Calculated properties

Formula & Space group & System & Functional & Remark & Total magnetic moment per atom [Bohr magnetons per atom] \\
\hline
W2VO6 & P42/mnm, #136 & - & HISS & - & 0.3 \\
Pb4MnSe2Te3 & I4mm, #107 & (001) plane strained biaxially by +2.4%, remaining dimensions unchanged & r2SCAN meta-GGA & not the ground state & 0.5 \\
C14H16Cu2N8S4 & P-1, #2 & at 2 gigapascals & r2SCAN+D3(BJ) & - & 0.0 \\
Fe5Sn & P-3m1, #164 & biaxially strained by -4.5% in the (0001) plane & DFT-LDA & - & 1.7 \\
VPd3 & Pm-3m & +0.5% biaxial strain in the (001) plane & r2SCAN meta-GGA & - & 0.4 \\
SrLaVO4 & I4mm, #107 & - & OFR2 & - & 0.3 \\
Cs2MnF2Br4 & I4/mmm, #139 & - & DD-RSH-CAM & - & 0.3 \\
Ir3PtMn & R3m, #160 & at 2.5 gigapascals & r2SCAN meta-GGA & - & 0.6 \\
Pt7Ni & Fm-3m, #225 & ferromagnetic (001) sheets with alternating magnetization & DFT (PBEsol) & - & 0.0 \\
Ba2ErNbO6 & Fm-3m, #225 & - & r2SCAN meta-GGA & - & 0.3 \\
TiCo & Pm-3m, #221 & (110) plane strained biaxially by +2%, remaining dimensions unchanged & r2SCAN meta-GGA & - & 0.4 \\
Mg2Mn2S3Se & Cm & - & TASK & - & 0.0 \\
RuCo2Ni & Cm & +1.5% shear strain between [100] and [010] & BLYP & - & 0.7 \\
MnZn2InN & P4/mmm, #123 & - & vdW-DF2 & - & 0.6 \\
FeAgO4 & I-4, #82 & - & PBEsol+SOC & - & 0.2 \\
Gd2O2Te & I4/mmm, #139 & - & PBEsol+SOC & - & 2.8 \\
Ba2MnB2O6 & C2/m, #12 & ferromagnetic (010) sheets with alternating magnetization & DFT (PBEsol) & - & 0.0 \\
Mn2FeNi9 & P-3m1, #164 & - & HISS & - & 1.4 \\
MnCu4ZnAlGa & P4/mmm, #123 & - & DFT (PBEsol) & - & 0.4 \\
Fe3CoMn2 & C2/m, #12 & - & HSEsol & - & 2.9 \\
NbFe4Co & F-43m, #216 & - & DFT-LDA & - & 1.2 \\
TaCo & P4/mmm, #123 & in the TaPd lattice & LDA+SOC & - & 0.0 \\
UFeGa5 & P4/mmm, #123 & - & r2SCAN meta-GGA & - & 0.2 \\
defect chalcopyrite CoGa2S4 & - & spiral magnetic structure, 120° turn angle & PBEsol+U & - & 0.0 \\
Mg2ScNi9 & R-3m & +1% biaxial strain in the (0001) plane & GAM & - & 0.2 \\
Rh2CoPtAl4 & R-3m, #166 & biaxially strained by +2% in the (0001) plane & r2SCAN meta-GGA & - & 0.2 \\
FeRu2Rh & I-4m2 & - & v2-sregTM & not the ground state & 0.6 \\
Ru2Ir3Co & Amm2 & - & DFT-LDA & - & 0.1 \\
Ta3Co & Cmcm, #63 & in the Ta3Rh lattice & DFT (PBEsol) & - & 0.2 \\
RuGaO3 & R-3 & - & r2SCAN meta-GGA & - & 0.2 \\
Ag2FeCuBi2O8 & P-4 & - & OFR2 & - & 0.2 \\
C4H12Cl2CuN20 & P4nc, #104 & - & PBEsol+D3(BJ) & - & 0.0 \\